Relaxed structures from a DFT study of S at the Σ11 (113)[1-10] symmetric tilt grain boundary in fcc Ag

They can include metastable forms and reference structures, such as a clean host or a free molecule. Learned potentials proposed many of the starting structures, and made any amorphous part.

A periodic cell (Ag109S), relaxed in r2SCAN with the first 15 atoms held:
110
Lattice="7.2568 4.8136 0 -7.2568 4.8136 0 0 0 27.5464" pbc="T T T"
Ag -2.177 2.419 0
Ag 0.725 2.419 0
Ag 3.628 2.42 0
Ag -0.726 7.233 0
Ag 2.177 7.233 0
Ag -5.08 5.034 1.37
Ag -2.177 5.034 1.37
Ag 0.726 5.034 1.37
Ag 3.628 5.034 1.37
Ag 6.531 5.034 1.37
Ag -5.08 5.034 26.176
Ag -2.177 5.034 26.176
Ag 0.726 5.034 26.176
Ag 3.628 5.034 26.176
Ag 6.531 5.034 26.176
Ag -3.631 2.836 2.523
Ag -0.724 2.836 2.523
Ag 2.176 2.835 2.522
Ag -2.178 7.647 2.52
Ag 0.726 7.649 2.523
Ag 0.726 0.653 3.817
Ag -3.628 5.468 3.819
Ag -0.727 5.468 3.819
Ag 2.175 5.467 3.817
Ag 5.079 5.467 3.813
Ag -2.178 3.272 5.015
Ag 0.729 3.273 5.019
Ag 3.632 3.271 5.015
Ag -0.731 8.085 5.015
Ag 2.172 8.087 5.019
Ag -0.725 1.093 6.267
Ag -5.079 5.906 6.277
Ag -2.178 5.905 6.284
Ag 0.723 5.906 6.277
Ag 3.625 5.907 6.267
Ag -3.633 3.718 7.49
Ag -0.724 3.718 7.49
Ag 2.181 3.71 7.494
Ag 5.078 3.721 7.498
Ag 0.719 8.524 7.494
Ag -2.179 1.544 8.729
Ag 2.177 6.33 8.75
Ag 0.722 1.516 8.75
Ag -3.627 6.343 8.765
Ag -0.73 6.344 8.766
Ag -5.083 4.126 9.96
Ag -2.179 4.149 9.962
Ag 0.726 4.126 9.96
Ag 3.617 4.138 9.954
Ag -0.718 8.952 9.956
Ag -0.718 1.975 11.243
Ag 3.616 6.79 11.243
Ag 2.165 1.941 11.255
Ag -2.179 6.785 11.281
Ag 0.733 6.754 11.255
S 5.074 4.71 12.329
Ag -6.532 4.555 12.416
Ag -3.635 4.574 12.405
Ag -0.721 4.573 12.405
Ag 2.176 4.556 12.415
Ag -2.179 2.432 13.789
Ag 0.735 2.381 13.79
Ag -3.654 7.114 13.802
Ag -0.704 7.114 13.801
Ag 2.164 7.195 13.79
Ag 5.077 4.553 15.023
Ag -6.525 4.564 15.163
Ag -3.629 4.552 15.164
Ag -0.73 4.552 15.164
Ag 2.166 4.564 15.162
Ag -0.737 1.939 16.298
Ag 2.174 1.948 16.315
Ag -2.179 6.771 16.294
Ag 0.724 6.762 16.315
Ag 3.635 6.753 16.298
Ag -5.08 4.131 17.61
Ag -2.179 4.138 17.609
Ag 0.721 4.131 17.61
Ag 3.645 4.142 17.558
Ag -0.747 8.955 17.558
Ag -2.179 1.521 18.803
Ag 0.717 1.514 18.797
Ag -3.63 6.337 18.794
Ag -0.728 6.337 18.794
Ag 2.182 6.327 18.797
Ag 2.184 3.704 20.046
Ag 5.078 3.705 20.044
Ag 0.715 8.517 20.046
Ag -3.631 3.703 20.062
Ag -0.727 3.703 20.062
Ag -0.728 1.08 21.271
Ag -5.081 5.895 21.267
Ag -2.178 5.899 21.266
Ag 0.725 5.895 21.267
Ag 3.628 5.894 21.271
Ag -2.178 3.266 22.535
Ag 0.728 3.265 22.53
Ag 3.63 3.265 22.529
Ag -0.729 8.079 22.529
Ag 2.173 8.078 22.53
Ag 0.725 0.648 23.731
Ag -3.629 5.463 23.73
Ag -0.726 5.463 23.73
Ag 2.177 5.462 23.731
Ag 5.079 5.463 23.732
Ag -3.629 2.831 25.024
Ag -0.726 2.831 25.024
Ag 2.178 2.832 25.024
Ag -2.178 7.647 25.027
Ag 0.723 7.646 25.024

A periodic cell (Ag109S), relaxed in r2SCAN with the first 15 atoms held:
110
Lattice="7.2568 4.8136 0 -7.2568 4.8136 0 0 0 27.5464" pbc="T T T"
Ag -2.177 2.419 0
Ag 0.725 2.419 0
Ag 3.628 2.42 0
Ag -0.726 7.233 0
Ag 2.177 7.233 0
Ag -5.08 5.034 1.37
Ag -2.177 5.034 1.37
Ag 0.726 5.034 1.37
Ag 3.628 5.034 1.37
Ag 6.531 5.034 1.37
Ag -5.08 5.034 26.176
Ag -2.177 5.034 26.176
Ag 0.726 5.034 26.176
Ag 3.628 5.034 26.176
Ag 6.531 5.034 26.176
Ag -3.631 2.836 2.522
Ag -0.725 2.835 2.521
Ag 2.18 2.836 2.522
Ag -2.174 7.648 2.52
Ag 0.723 7.648 2.52
Ag 0.726 0.656 3.807
Ag -3.628 5.468 3.812
Ag -0.726 5.467 3.815
Ag 2.176 5.468 3.812
Ag 5.079 5.469 3.807
Ag -2.178 3.274 5.01
Ag 0.727 3.275 5.01
Ag 3.629 3.268 5.01
Ag -0.726 8.09 5.014
Ag 2.177 8.081 5.01
Ag -0.726 1.1 6.262
Ag -5.085 5.893 6.273
Ag -2.177 5.899 6.279
Ag 0.726 5.899 6.279
Ag 3.634 5.893 6.273
Ag -3.632 3.695 7.492
Ag -0.726 3.709 7.496
Ag 2.181 3.695 7.492
Ag 5.07 3.703 7.475
Ag 0.736 8.517 7.476
Ag -2.174 1.535 8.754
Ag 0.723 1.534 8.754
Ag -3.643 6.319 8.754
Ag -0.725 6.323 8.757
Ag 2.191 6.32 8.754
S -0.734 8.915 9.921
Ag -5.074 4.133 9.959
Ag -2.179 4.14 9.963
Ag 0.728 4.14 9.963
Ag 3.622 4.133 9.959
Ag -0.725 1.985 11.271
Ag 2.183 1.964 11.26
Ag -2.183 6.75 11.273
Ag 0.733 6.75 11.273
Ag 3.622 6.778 11.26
Ag -6.533 4.57 12.41
Ag -3.641 4.574 12.413
Ag -0.725 4.575 12.418
Ag 2.19 4.573 12.413
Ag 5.082 4.571 12.41
Ag -2.178 2.361 13.781
Ag 0.727 2.361 13.781
Ag -3.622 7.186 13.787
Ag -0.725 7.171 13.795
Ag 2.171 7.186 13.787
Ag -6.535 4.564 15.145
Ag 5.084 4.564 15.145
Ag -3.624 4.564 15.157
Ag -0.726 4.557 15.16
Ag 2.173 4.564 15.158
Ag -0.725 1.95 16.312
Ag 2.178 1.95 16.304
Ag -2.177 6.764 16.313
Ag 0.726 6.764 16.313
Ag 3.628 6.764 16.304
Ag -5.083 4.136 17.594
Ag -2.178 4.133 17.6
Ag 0.727 4.133 17.6
Ag 3.632 4.136 17.594
Ag -0.725 8.95 17.594
Ag -2.177 1.519 18.796
Ag 0.726 1.519 18.796
Ag -3.628 6.331 18.798
Ag -0.725 6.33 18.798
Ag 2.177 6.331 18.798
Ag -3.631 3.702 20.058
Ag -0.725 3.702 20.06
Ag 2.18 3.702 20.058
Ag 5.083 3.701 20.058
Ag 0.722 8.515 20.058
Ag -0.725 1.081 21.27
Ag -5.082 5.892 21.272
Ag -2.177 5.895 21.272
Ag 0.726 5.895 21.272
Ag 3.631 5.892 21.272
Ag -2.178 3.263 22.533
Ag 0.727 3.263 22.533
Ag 3.631 3.264 22.535
Ag -0.725 8.078 22.537
Ag 2.175 8.078 22.535
Ag 0.723 0.647 23.732
Ag -3.629 5.463 23.731
Ag -0.725 5.463 23.732
Ag 2.178 5.463 23.731
Ag 5.082 5.461 23.732
Ag -3.627 2.831 25.027
Ag -0.725 2.831 25.026
Ag 2.176 2.831 25.027
Ag -2.177 7.645 25.027
Ag 0.726 7.645 25.027

A periodic cell (Ag109S), relaxed in r2SCAN with the first 15 atoms held:
110
Lattice="7.2568 4.8136 0 -7.2568 4.8136 0 0 0 27.5464" pbc="T T T"
Ag -2.177 2.419 0
Ag 0.725 2.419 0
Ag 3.628 2.42 0
Ag -0.726 7.233 0
Ag 2.177 7.233 0
Ag -5.08 5.034 1.37
Ag -2.177 5.034 1.37
Ag 0.726 5.034 1.37
Ag 3.628 5.034 1.37
Ag 6.531 5.034 1.37
Ag -5.08 5.034 26.176
Ag -2.177 5.034 26.176
Ag 0.726 5.034 26.176
Ag 3.628 5.034 26.176
Ag 6.531 5.034 26.176
Ag -3.629 2.835 2.522
Ag -0.727 2.834 2.52
Ag 2.177 2.835 2.52
Ag -2.178 7.649 2.52
Ag 0.727 7.648 2.52
Ag 0.725 0.651 3.815
Ag -3.629 5.465 3.813
Ag -0.726 5.465 3.815
Ag 2.176 5.466 3.816
Ag 5.08 5.466 3.816
Ag -2.178 3.27 5.016
Ag 0.725 3.27 5.014
Ag 3.628 3.269 5.01
Ag -0.726 8.084 5.014
Ag 2.178 8.084 5.016
Ag -0.724 1.089 6.277
Ag -5.078 5.9 6.275
Ag -2.18 5.901 6.275
Ag 0.723 5.903 6.277
Ag 3.628 5.9 6.279
Ag -3.629 3.712 7.49
Ag -0.725 3.711 7.486
Ag 2.178 3.71 7.481
Ag 5.078 3.71 7.481
Ag 0.723 8.524 7.486
Ag -2.177 1.529 8.748
Ag 2.176 6.343 8.748
Ag 0.725 1.523 8.75
Ag -3.629 6.343 8.752
Ag -0.727 6.336 8.751
Ag 0.733 4.139 9.948
Ag 3.628 4.153 9.948
Ag -0.734 8.953 9.948
Ag -5.083 4.138 9.954
Ag -2.175 4.138 9.954
Ag -0.717 1.951 11.25
Ag 2.165 1.959 11.225
Ag -2.167 6.772 11.225
Ag 0.715 6.764 11.25
Ag 3.627 6.776 11.254
Ag -3.629 4.547 12.394
Ag -6.553 4.553 12.399
Ag -0.704 4.552 12.399
Ag 2.18 4.589 12.398
Ag 5.075 4.589 12.398
Ag -2.168 2.368 13.776
Ag 0.738 2.367 13.777
S -3.625 6.965 13.752
Ag -0.739 7.181 13.777
Ag 2.166 7.182 13.776
Ag -6.552 4.552 15.151
Ag -3.629 4.554 15.161
Ag -0.706 4.552 15.151
Ag 2.176 4.591 15.154
Ag 5.079 4.591 15.154
Ag -0.716 1.955 16.302
Ag 2.168 1.961 16.325
Ag -2.17 6.775 16.325
Ag 0.714 6.768 16.302
Ag 3.627 6.78 16.296
Ag -5.081 4.142 17.595
Ag -2.177 4.142 17.595
Ag 0.734 4.141 17.602
Ag 3.627 4.156 17.602
Ag -0.736 8.955 17.602
Ag -2.176 1.532 18.8
Ag 0.725 1.525 18.8
Ag -3.629 6.344 18.796
Ag -0.727 6.339 18.8
Ag 2.175 6.346 18.801
Ag -3.629 3.713 20.061
Ag -0.725 3.713 20.061
Ag 2.178 3.712 20.069
Ag 5.077 3.712 20.069
Ag 0.723 8.527 20.061
Ag -0.725 1.091 21.271
Ag -5.077 5.902 21.272
Ag -2.181 5.902 21.272
Ag 0.724 5.905 21.271
Ag 3.628 5.903 21.267
Ag -2.179 3.271 22.533
Ag 0.726 3.27 22.535
Ag 3.628 3.271 22.538
Ag -0.727 8.083 22.536
Ag 2.178 8.085 22.533
Ag 0.727 0.651 23.732
Ag -3.629 5.466 23.734
Ag -0.727 5.465 23.732
Ag 2.178 5.466 23.73
Ag 5.078 5.466 23.73
Ag -3.629 2.835 25.025
Ag -0.726 2.834 25.025
Ag 2.178 2.835 25.028
Ag -2.179 7.649 25.028
Ag 0.726 7.648 25.025

A periodic cell (Ag109S), relaxed in r2SCAN with the first 15 atoms held:
110
Lattice="7.2568 4.8136 0 -7.2568 4.8136 0 0 0 27.5464" pbc="T T T"
Ag -2.177 2.419 0
Ag 0.725 2.419 0
Ag 3.628 2.42 0
Ag -0.726 7.233 0
Ag 2.177 7.233 0
Ag -5.08 5.034 1.37
Ag -2.177 5.034 1.37
Ag 0.726 5.034 1.37
Ag 3.628 5.034 1.37
Ag 6.531 5.034 1.37
Ag -5.08 5.034 26.176
Ag -2.177 5.034 26.176
Ag 0.726 5.034 26.176
Ag 3.628 5.034 26.176
Ag 6.531 5.034 26.176
Ag -3.628 2.836 2.524
Ag -0.726 2.836 2.524
Ag 2.175 2.834 2.521
Ag -2.177 7.647 2.516
Ag 0.727 7.648 2.521
Ag 0.726 0.654 3.813
Ag -3.626 5.466 3.815
Ag -0.728 5.466 3.815
Ag 2.177 5.468 3.813
Ag 5.08 5.466 3.816
Ag -2.177 3.272 5.014
Ag 0.726 3.272 5.013
Ag 3.629 3.272 5.002
Ag -0.727 8.085 5.002
Ag 2.176 8.086 5.013
Ag -0.725 1.092 6.273
Ag -5.083 5.897 6.267
Ag -2.177 5.905 6.277
Ag 0.729 5.897 6.267
Ag 3.628 5.906 6.273
Ag -3.631 3.709 7.489
Ag -0.723 3.709 7.489
Ag 2.187 3.702 7.482
Ag 5.08 3.71 7.478
Ag 0.715 8.515 7.482
Ag -3.627 6.335 8.743
Ag -0.728 6.335 8.743
Ag -2.177 1.514 8.751
Ag 0.74 1.52 8.751
Ag 2.163 6.334 8.751
Ag -5.087 4.133 9.948
Ag -2.177 4.119 9.934
Ag 0.733 4.133 9.948
Ag 3.628 4.151 9.94
Ag -0.726 8.964 9.94
Ag -0.723 1.953 11.248
Ag 2.179 1.968 11.241
Ag 0.724 6.782 11.241
Ag 3.625 6.766 11.248
S -2.177 6.723 11.565
Ag -3.636 4.545 12.406
Ag -0.719 4.545 12.406
Ag -6.516 4.591 12.405
Ag 2.162 4.591 12.405
Ag 5.08 4.584 12.394
Ag -2.177 2.364 13.778
Ag 0.716 2.391 13.776
Ag 3.591 2.395 13.83
Ag -0.688 7.208 13.83
Ag 2.187 7.204 13.776
Ag -6.534 4.587 15.15
Ag -3.623 4.571 15.162
Ag -0.73 4.571 15.162
Ag 2.18 4.587 15.15
Ag 5.08 4.583 15.153
Ag -0.726 1.966 16.313
Ag 2.177 1.964 16.305
Ag -2.177 6.777 16.32
Ag 0.726 6.777 16.305
Ag 3.63 6.78 16.313
Ag -5.083 4.15 17.604
Ag -2.177 4.15 17.61
Ag 0.729 4.15 17.604
Ag 3.628 4.15 17.604
Ag -0.724 8.964 17.603
Ag -2.177 1.529 18.797
Ag 0.727 1.533 18.796
Ag -3.63 6.345 18.805
Ag -0.724 6.345 18.805
Ag 2.176 6.347 18.797
Ag -3.627 3.711 20.062
Ag -0.726 3.711 20.062
Ag 2.179 3.714 20.063
Ag 5.08 3.714 20.059
Ag 0.724 8.527 20.063
Ag -0.726 1.09 21.27
Ag -5.079 5.902 21.274
Ag -2.177 5.903 21.275
Ag 0.725 5.902 21.274
Ag 3.629 5.903 21.27
Ag -2.177 3.273 22.537
Ag 0.726 3.27 22.535
Ag 3.631 3.271 22.536
Ag -0.728 8.085 22.536
Ag 2.177 8.084 22.535
Ag 0.725 0.653 23.734
Ag -3.628 5.466 23.734
Ag -0.726 5.466 23.734
Ag 2.178 5.466 23.734
Ag 5.08 5.465 23.731
Ag -3.629 2.836 25.026
Ag -0.725 2.836 25.026
Ag 2.18 2.835 25.023
Ag -2.177 7.648 25.029
Ag 0.722 7.649 25.023

A periodic cell (Ag110S), relaxed in r2SCAN with the first 15 atoms held:
111
Lattice="7.2568 4.8136 0 -7.2568 4.8136 0 0 0 27.5464" pbc="T T T"
Ag -2.177 2.419 0
Ag 0.725 2.419 0
Ag 3.628 2.42 0
Ag -0.726 7.233 0
Ag 2.177 7.233 0
Ag -5.08 5.034 1.37
Ag -2.177 5.034 1.37
Ag 0.726 5.034 1.37
Ag 3.628 5.034 1.37
Ag 6.531 5.034 1.37
Ag -5.08 5.034 26.176
Ag -2.177 5.034 26.176
Ag 0.726 5.034 26.176
Ag 3.628 5.034 26.176
Ag 6.531 5.034 26.176
Ag -3.628 2.839 2.505
Ag -0.725 2.838 2.504
Ag 2.176 2.838 2.504
Ag -2.179 7.651 2.503
Ag 0.724 7.652 2.505
Ag 0.727 0.662 3.799
Ag -3.631 5.475 3.799
Ag -0.729 5.476 3.798
Ag 2.176 5.477 3.791
Ag 5.082 5.476 3.798
Ag -2.176 3.284 4.981
Ag 0.724 3.283 4.98
Ag 3.628 3.283 4.98
Ag -0.729 8.098 4.981
Ag 2.176 8.097 4.985
Ag -0.723 1.107 6.245
Ag -5.081 5.926 6.249
Ag -2.182 5.92 6.245
Ag 0.725 5.921 6.235
Ag 3.627 5.921 6.235
Ag -3.63 3.738 7.436
Ag -0.719 3.731 7.436
Ag 2.175 3.733 7.435
Ag 5.07 3.731 7.436
Ag 0.725 8.551 7.437
Ag -2.187 1.56 8.688
Ag 0.72 1.558 8.718
Ag -3.626 6.372 8.718
Ag -0.72 6.373 8.689
Ag 2.175 6.364 8.685
Ag -5.082 4.174 9.893
Ag -2.149 4.186 9.859
Ag 0.733 4.169 9.902
Ag 3.617 4.169 9.902
Ag -0.758 9 9.859
Ag -0.747 2.031 11.203
Ag 2.174 2.01 11.168
Ag -2.16 6.845 11.203
Ag 0.737 6.787 11.16
Ag 3.613 6.787 11.16
Ag -6.706 4.501 12.252
Ag -3.458 4.5 12.252
Ag 2.175 4.629 12.364
Ag -0.702 4.669 12.362
Ag 5.052 4.669 12.363
Ag -2.224 2.378 13.775
Ag 0.557 2.671 13.77
Ag 3.792 2.672 13.771
S -5.082 5.6 13.784
Ag 2.175 7.131 13.778
Ag -0.683 7.192 13.775
Ag 2.175 4.624 15.182
Ag -0.7 4.668 15.187
Ag 5.049 4.668 15.187
Ag -6.709 4.492 15.3
Ag -3.456 4.492 15.3
Ag -0.747 2.029 16.343
Ag -2.16 6.842 16.343
Ag 2.175 2.005 16.385
Ag 0.738 6.781 16.39
Ag 3.611 6.781 16.391
Ag 0.733 4.165 17.645
Ag 3.617 4.165 17.645
Ag -5.082 4.168 17.657
Ag -2.146 4.183 17.692
Ag -0.761 8.997 17.692
Ag 0.719 1.555 18.831
Ag -3.626 6.368 18.831
Ag -2.186 1.556 18.86
Ag -0.72 6.369 18.86
Ag 2.175 6.36 18.865
Ag -3.631 3.733 20.111
Ag -0.718 3.73 20.113
Ag 2.175 3.731 20.113
Ag 5.069 3.73 20.113
Ag 0.725 8.547 20.111
Ag -0.722 1.103 21.304
Ag -5.081 5.924 21.298
Ag -2.184 5.917 21.304
Ag 0.724 5.918 21.313
Ag 3.627 5.918 21.313
Ag -2.177 3.281 22.567
Ag 0.725 3.281 22.567
Ag 3.627 3.281 22.567
Ag -0.728 8.094 22.567
Ag 2.176 8.095 22.564
Ag 0.729 0.659 23.748
Ag -3.633 5.473 23.748
Ag -0.728 5.475 23.749
Ag 5.081 5.475 23.749
Ag 2.176 5.476 23.754
Ag -3.628 2.837 25.042
Ag -0.723 2.834 25.043
Ag 2.176 2.837 25.042
Ag -2.181 7.647 25.043
Ag 0.724 7.651 25.042

A periodic cell (Ag110S), relaxed in r2SCAN with the first 15 atoms held:
111
Lattice="7.2568 4.8136 0 -7.2568 4.8136 0 0 0 27.5464" pbc="T T T"
Ag -2.177 2.419 0
Ag 0.725 2.419 0
Ag 3.628 2.42 0
Ag -0.726 7.233 0
Ag 2.177 7.233 0
Ag -5.08 5.034 1.37
Ag -2.177 5.034 1.37
Ag 0.726 5.034 1.37
Ag 3.628 5.034 1.37
Ag 6.531 5.034 1.37
Ag -5.08 5.034 26.176
Ag -2.177 5.034 26.176
Ag 0.726 5.034 26.176
Ag 3.628 5.034 26.176
Ag 6.531 5.034 26.176
Ag -3.627 2.865 2.494
Ag -0.725 2.864 2.496
Ag 2.177 2.864 2.496
Ag -2.178 7.679 2.494
Ag 0.726 7.68 2.499
Ag 0.726 0.739 3.801
Ag -3.632 5.549 3.792
Ag -0.726 5.546 3.784
Ag 2.178 5.546 3.784
Ag 5.084 5.549 3.792
Ag -5.076 3.39 4.947
Ag -0.729 8.204 4.947
Ag -2.166 3.386 4.952
Ag 0.726 3.384 4.956
Ag 3.619 3.386 4.952
Ag -2.172 6.073 6.218
Ag 0.726 6.06 6.205
Ag 3.625 6.073 6.218
Ag -0.732 1.262 6.251
Ag -5.072 6.076 6.251
Ag -3.593 3.911 7.362
Ag -0.716 3.908 7.418
Ag 2.169 3.908 7.418
Ag 5.046 3.911 7.362
Ag 0.727 8.709 7.373
Ag -2.185 1.821 8.738
Ag 0.726 1.786 8.677
Ag -3.619 6.634 8.738
Ag -0.715 6.556 8.667
Ag 2.168 6.556 8.667
Ag -4.935 4.293 9.719
Ag 6.388 4.293 9.719
Ag 0.727 4.434 9.874
Ag -2.17 4.488 9.875
Ag 3.624 4.488 9.875
S 0.726 0.681 11.212
Ag 0.727 7.028 11.251
Ag -2.133 7.094 11.279
Ag 3.586 7.095 11.279
Ag -0.888 2.569 11.353
Ag 2.341 2.569 11.353
Ag -2.122 4.646 12.697
Ag 0.726 4.608 12.691
Ag 3.574 4.646 12.697
Ag -4.867 4.511 12.766
Ag 6.319 4.511 12.766
Ag -2.211 2.048 13.875
Ag 0.726 2.035 13.904
Ag -0.703 6.817 13.883
Ag 2.156 6.817 13.884
Ag -3.593 6.862 13.875
Ag 0.726 9.061 15.136
Ag -0.717 4.24 15.163
Ag 2.169 4.24 15.163
Ag -3.602 4.263 15.195
Ag 5.054 4.263 15.195
Ag -0.729 1.664 16.356
Ag 2.182 1.664 16.356
Ag -2.165 6.484 16.378
Ag 0.726 6.479 16.373
Ag 3.617 6.484 16.378
Ag -5.085 3.891 17.619
Ag -2.17 3.887 17.625
Ag 0.726 3.892 17.627
Ag 3.623 3.887 17.625
Ag -0.72 8.705 17.619
Ag 0.726 1.307 18.829
Ag -3.633 6.111 18.832
Ag -0.725 6.116 18.84
Ag 2.177 6.116 18.84
Ag 5.086 6.111 18.832
Ag -3.628 3.526 20.082
Ag -0.726 3.527 20.084
Ag 2.178 3.527 20.084
Ag 5.081 3.526 20.082
Ag 0.726 8.341 20.081
Ag -0.721 0.939 21.295
Ag -5.083 5.753 21.295
Ag -2.179 5.755 21.294
Ag 0.726 5.756 21.299
Ag 3.631 5.755 21.294
Ag -2.175 3.158 22.553
Ag 0.726 3.161 22.552
Ag 3.627 3.158 22.553
Ag -0.725 7.975 22.552
Ag 2.177 7.975 22.552
Ag 0.726 0.578 23.747
Ag -3.63 5.391 23.742
Ag -0.727 5.39 23.743
Ag 2.179 5.39 23.743
Ag 5.081 5.391 23.742
Ag -3.628 2.805 25.037
Ag -0.724 2.804 25.039
Ag 2.175 2.804 25.039
Ag -2.177 7.618 25.037
Ag 0.726 7.618 25.039

A slab (Ag110S), relaxed in r2SCAN with the first 15 atoms held:
111
Lattice="7.2568 4.8136 0 -7.2568 4.8136 0 0 0 38.93" pbc="T T F"
Ag -5.083 5.06 18.712
Ag -2.18 5.059 18.712
Ag 0.723 5.059 18.712
Ag 3.626 5.059 18.712
Ag 6.528 5.059 18.712
Ag -2.18 2.446 20.096
Ag 0.723 2.446 20.096
Ag 3.626 2.447 20.096
Ag -0.729 7.26 20.096
Ag 2.174 7.26 20.096
Ag -5.083 5.065 21.46
Ag -2.18 5.065 21.46
Ag 0.723 5.065 21.46
Ag 3.626 5.065 21.46
Ag 6.528 5.065 21.46
S -5.083 5.294 5.667
Ag -2.173 2.367 6.537
Ag 0.692 2.412 6.462
Ag -3.601 7.225 6.462
Ag -0.735 7.181 6.537
Ag 2.174 7.284 6.486
Ag -6.612 4.604 7.647
Ag -3.553 4.604 7.647
Ag -0.676 4.567 7.615
Ag 5.025 4.567 7.615
Ag 2.174 4.653 7.562
Ag -0.735 1.974 8.912
Ag 2.174 2.021 8.926
Ag -2.174 6.788 8.912
Ag 0.733 6.779 8.904
Ag 3.615 6.779 8.904
Ag -5.083 4.187 10.12
Ag -2.189 4.187 10.118
Ag 0.724 4.179 10.133
Ag 3.625 4.179 10.133
Ag -0.719 9 10.118
Ag -2.185 1.558 11.362
Ag 0.721 1.558 11.361
Ag -3.629 6.372 11.361
Ag -0.723 6.371 11.362
Ag 2.174 6.372 11.364
Ag -3.633 3.743 12.605
Ag -0.734 3.741 12.593
Ag 2.174 3.747 12.609
Ag 5.083 3.741 12.593
Ag 0.724 8.557 12.605
Ag -0.729 1.114 13.82
Ag -5.083 5.935 13.817
Ag -2.179 5.928 13.82
Ag 0.722 5.93 13.826
Ag 3.626 5.93 13.826
Ag -2.178 3.297 15.079
Ag 0.719 3.298 15.076
Ag 3.629 3.298 15.076
Ag -0.73 8.11 15.079
Ag 2.174 8.109 15.081
Ag 0.726 0.677 16.272
Ag -3.634 5.49 16.272
Ag -0.732 5.491 16.276
Ag 2.174 5.491 16.277
Ag 5.08 5.491 16.275
Ag -3.63 2.858 17.571
Ag -0.726 2.857 17.573
Ag 2.174 2.859 17.567
Ag -2.182 7.671 17.572
Ag 0.722 7.672 17.571
Ag -3.631 2.868 22.61
Ag -0.728 2.868 22.61
Ag 2.174 2.869 22.61
Ag -2.18 7.682 22.611
Ag 0.723 7.682 22.61
Ag 0.722 0.687 23.898
Ag -3.631 5.5 23.898
Ag -0.728 5.5 23.897
Ag 2.174 5.501 23.896
Ag 5.077 5.5 23.897
Ag -2.18 3.308 25.102
Ag 0.723 3.309 25.103
Ag 3.625 3.309 25.103
Ag -0.729 8.122 25.102
Ag 2.174 8.122 25.103
Ag -0.728 1.129 26.352
Ag -5.083 5.942 26.353
Ag -2.18 5.943 26.352
Ag 0.723 5.942 26.352
Ag 3.625 5.942 26.352
Ag -3.631 3.751 27.573
Ag -0.729 3.751 27.574
Ag 2.174 3.751 27.574
Ag 5.077 3.751 27.574
Ag 0.722 8.564 27.573
Ag -2.18 1.556 28.817
Ag 0.722 1.557 28.817
Ag -3.63 6.371 28.817
Ag -0.728 6.37 28.817
Ag 2.174 6.37 28.816
Ag -5.083 4.159 30.027
Ag -2.18 4.159 30.027
Ag 0.723 4.16 30.028
Ag 3.625 4.16 30.028
Ag -0.729 8.972 30.027
Ag -0.729 2.002 31.33
Ag 2.174 2.001 31.328
Ag -2.18 6.815 31.33
Ag 0.723 6.815 31.329
Ag 3.625 6.815 31.329
Ag -6.535 4.621 32.4
Ag -3.63 4.621 32.4
Ag -0.729 4.621 32.402
Ag 2.174 4.621 32.402
Ag 5.077 4.621 32.402

A slab (Ag109S), relaxed in r2SCAN with the first 15 atoms held:
110
Lattice="7.2568 4.8136 0 -7.2568 4.8136 0 0 0 38.93" pbc="T T F"
Ag -5.083 5.06 18.712
Ag -2.18 5.059 18.712
Ag 0.723 5.059 18.712
Ag 3.626 5.059 18.712
Ag 6.528 5.059 18.712
Ag -2.18 2.446 20.096
Ag 0.723 2.446 20.096
Ag 3.626 2.447 20.096
Ag -0.729 7.26 20.096
Ag 2.174 7.26 20.096
Ag -5.083 5.065 21.46
Ag -2.18 5.065 21.46
Ag 0.723 5.065 21.46
Ag 3.626 5.065 21.46
Ag 6.528 5.065 21.46
Ag -2.18 2.425 6.537
Ag 0.724 2.425 6.536
Ag 3.625 2.425 6.536
Ag -0.728 7.239 6.536
Ag 2.173 7.239 6.536
Ag -6.534 4.619 7.612
Ag -3.632 4.619 7.613
Ag -0.728 4.619 7.613
Ag 2.175 4.619 7.612
Ag 5.077 4.618 7.613
Ag -0.728 1.963 8.909
Ag 2.174 1.963 8.909
Ag -2.18 6.777 8.909
Ag 0.723 6.777 8.909
Ag 3.625 6.777 8.909
Ag -5.083 4.174 10.128
Ag -2.18 4.173 10.128
Ag 0.724 4.174 10.128
Ag 3.625 4.173 10.129
Ag -0.728 8.987 10.129
Ag -2.18 1.557 11.36
Ag 0.723 1.557 11.359
Ag -3.631 6.37 11.359
Ag -0.729 6.37 11.359
Ag 2.174 6.371 11.359
Ag -3.632 3.746 12.601
Ag -0.728 3.746 12.601
Ag 2.175 3.745 12.604
Ag 5.077 3.745 12.603
Ag 0.722 8.559 12.604
Ag -0.728 1.119 13.819
Ag -5.083 5.932 13.819
Ag -2.18 5.933 13.819
Ag 0.723 5.933 13.819
Ag 3.625 5.933 13.819
Ag -2.18 3.3 15.077
Ag 0.723 3.299 15.081
Ag 3.625 3.299 15.081
Ag -0.728 8.112 15.081
Ag 2.174 8.112 15.081
Ag 0.723 0.679 16.276
Ag -3.631 5.493 16.276
Ag -0.728 5.493 16.276
Ag 2.174 5.492 16.276
Ag 5.077 5.492 16.275
Ag -3.629 2.858 17.566
Ag -0.73 2.858 17.566
Ag 2.173 2.859 17.568
Ag -2.18 7.672 17.569
Ag 0.724 7.673 17.568
Ag -3.632 2.869 22.616
Ag -0.728 2.869 22.616
Ag 2.172 2.868 22.608
Ag -2.18 7.682 22.612
Ag 0.725 7.681 22.608
Ag 0.722 0.687 23.903
Ag -3.633 5.5 23.9
Ag -0.727 5.499 23.9
Ag 2.175 5.5 23.903
Ag 5.077 5.502 23.899
Ag -2.18 3.314 25.107
Ag 0.726 3.309 25.103
Ag 3.624 3.305 25.091
Ag -0.726 8.119 25.091
Ag 2.171 8.123 25.103
Ag -0.728 1.132 26.35
Ag -5.083 5.942 26.355
Ag -2.18 5.939 26.355
Ag 0.724 5.942 26.354
Ag 3.626 5.945 26.35
Ag -3.64 3.756 27.58
Ag -0.72 3.757 27.58
Ag 2.182 3.75 27.578
Ag 5.077 3.76 27.554
Ag 0.715 8.564 27.578
Ag 0.717 1.545 28.818
Ag -2.179 1.593 28.806
Ag -3.623 6.374 28.829
Ag -0.737 6.375 28.829
Ag 2.18 6.359 28.818
Ag -5.084 4.134 30.042
Ag 0.724 4.135 30.042
Ag -2.18 4.196 30.045
Ag 3.627 4.159 30.004
Ag -0.729 8.974 30.006
Ag 2.137 1.971 31.302
Ag 0.759 6.785 31.302
Ag 3.641 6.821 31.349
Ag -0.742 2.004 31.35
Ag -2.18 6.885 31.404
S 5.066 4.715 32.279
Ag -6.544 4.588 32.406
Ag -0.712 4.649 32.391
Ag 2.187 4.589 32.407
Ag -3.645 4.65 32.392
